DFT results

Within DFT-HSE06, the (0 1 0) face of Ti2NbVO8 (Imm2) (9.8 Å film) is found to have a total magnetic moment per atom of 0.17 μB per atom.
The (001) surface of FePt2 (I4/mmm) (11.3 Å film) was studied in MS1, where its total magnetic moment per atom equals 1.30 μB per atom.
The (1 0 0) face of BaCoAuP (P4/nmm) (3.8 Å film) was studied in DFT-HSE06 (remark: doubtful: a missing or small moment may come from starting with too little spin, or none), where its total magnetic moment per atom equals 0.00 μB per atom.
Within DFT-PBEsol, the (11-20) face of Ir2InO6 (P-31m) (7.7 Å film) (remark: doubtful: the cells may differ in a second way, such as a distortion that only some of them made, so their differences needn't come from the stated change) is found to have a total magnetic moment per atom of 0.00 μB per atom.